First-principles data

Formula, Case, Method, Remark, Segregation energy from its most stable site in bulk Rh (negative if bound) (most stable site) [eV]
F at the Σ3 (111)[1-10] symmetric tilt grain boundary (coherent twin) in fcc Rh, 1.33 solute atoms per nm², DFT (r2SCAN), this method missed its lab check, -0.17